DFT results

With r2SCAN+U, we obtain for Mg<sub>2</sub>Mn<sub>3</sub>O<sub>7</sub> (#2) a largest spin magnetic moment in an atom-centered sphere of 3.25 μB.
With r2SCAN+rVV10, we obtain for SrCa<sub>4</sub>Te<sub>5</sub> (#139) a calculated E<sub>g</sub>^dir (with SOC) of 1.70 eV.
With r2SCAN+rVV10, we obtain for KHgRuBr<sub>6</sub> (#149) a largest spin magnetic moment in an atom-centered sphere of 0.75 μB.
Calculations on Mg3Pd2In2 (R-3m) with DFT-r2SCAN yield a wavelength at the reflectance minimum of 650 nm and a dip reflectance of 56 %.